AgPdZn$_2$ (P2/m, #10)
functional: GGA-PBE
remark: doubtful: it includes the strain energy of another functional's geometry
energy of mixing from AgZn and PdZn in the R-3m structure: -13.47 meV/atom